Simulation summary

compound; space group; case; theory; remark; energy of substitution [eV]
Ir₄Si₅; P2₁/m; Sn substitutional on Ir (Sn_Ir) (next to 3 Ir and 7 Si), 1/16 substitution; PET-OMAD-S (machine-learned potential); -; 3.48
Ga₂Al₃N₅; I-4m2; Sn substitutional on Al (Sn_Al) (site 1 of 2), 1/15 substitution; HSE06; doubtful: it includes the strain energy of another functional's geometry; 5.80
A15 Ti₃Ir; Pm-3n; Bi substitutional on Ti (Bi_Ti), 1/24 substitution; r2SCAN; -; 1.01
Pt₂SSe₂Te; Cm; I substitutional on S (I_S) (site 1 of 2), 1/6 substitution; HSE06+D3(BJ); doubtful: it includes the strain energy of another functional's geometry; 1.01
AgInSTe; I2₁2₁2₁; Al substitutional on In (Al_In), 1/8 substitution; MACE-MPA-0 (machine-learned potential); -; -0.67
AgCd₂GaSe₄; Pm; Al substitutional on Ga (Al_Ga), 1/4 substitution; r2SCAN; -; -0.76
Y₃ScO; R-3m; Cl substitutional on O (Cl_O), 1/7 substitution; r2SCAN+rVV10; doubtful: it includes the strain energy of another functional's geometry; 3.02
AgGa₆Sn; P4/mmm; Cu substitutional on Ag (Cu_Ag), 1/4 substitution; PET-MAD-S 1.6 (machine-learned potential); -; 0.15
Rh2CuSi; Fm-3m; Ni substituting for Cu, 1 in 8; PBEsol; -; 0.31
Cu₃Sn; P6₃/mmc; Ga substitutional on Cu (Ga_Cu), 1/18 substitution; LDA; doubtful: it includes the strain energy of another functional's geometry; 0.36
CoNi3Ge2Si2; Amm2; Al substituting for Co, 1 in 4; MACE-MPA-0 (machine-learned potential); -; 1.14
CdZn₃S₂Se₂; P-4m2; Te substitutional on S (Te_S), 1/8 substitution; MS1; doubtful: it includes the strain energy of another functional's geometry; 0.84
Zr₅NbC₆; C2/m; N substitutional on C (N_C) (site 2 of 2), 1/18 substitution; r2SCAN+D3(BJ); -; -1.99
CaNi3Si2; P6/mmm; Sr substituting for Ca, 1 in 6; HSE06; doubtful: it includes the strain energy of another functional's geometry; 0.52
IrCo₂Ni; P4/mmm; Rh substitutional on Co (Rh_Co), 1/16 substitution; SevenNet-0 (machine-learned potential); -; -0.10
tetradymite (Bi₂Te₂S); R-3m; I substitutional on Te (I_Te), 1/14 substitution; LDA; doubtful: it includes the strain energy of another functional's geometry; -0.18
Sc2Te3; P-1; Sb substituting for Te (4-fold site), 1 in 18; vdW-DF3-opt1; doubtful: it includes the strain energy of another functional's geometry; 1.56
Sr₄Au₃Bi; I4/mmm; Ag substitutional on Au (Ag_Au) (site 1 of 2), 1/15 substitution; PBEsol; -; 0.76
In₂GaPAs₂; Pm; S substitutional on As (S_As) (site 4 of 4), 1/8 substitution; r2SCAN; doubtful; -0.11
Zr₃Pt₅; P4/mmm; Y substitutional on Zr (Y_Zr) (14-fold site), 1/12 substitution; r2SCAN+rVV10; doubtful; 0.17
BaPbHf₂O₆; Amm2; In substitutional on Hf (In_Hf), 1/6 substitution; BLYP; doubtful: it includes the strain energy of another functional's geometry; 8.62
HfNb₂Mo; P4/mmm; vanadium substitutional on Nb, 1/16 substitution; r2SCAN+rVV10; -; 0.26
B2 PdAl; Pm-3m; Bi substituting for Al, 1 in 16; HSE06; -; 2.58
Pt7Cu; Fm-3m; Co substituting for Cu, 1 in 4; PET-OMat-S (machine-learned potential); -; 0.36